Computed values

[evGW@r2SCAN] tetradymite-type Bi2Te2Se (space group R-3m), -3% uniaxial strain along [1-100]: theoretical direct band gap = 0.755 eV [measured: unstrained Bi2Te2Se (R-3m): band gap = 0.3 eV]
[PET-OMAD-S (machine-learned potential)] W2Ru3Ag3 (space group Amm2): volume = 15 Å3/atom
[r²SCAN] NbPt2 (space group I4/mmm): basal-plane ρλ = 14.66 10⁻¹⁶ Ω m², ρλ figure of merit for c-axis transport = 11.61 10⁻¹⁶ Ω m²
[SG4] Al5As2Bi3 (space group R3m): theoretical band gap E_g = 0.0 eV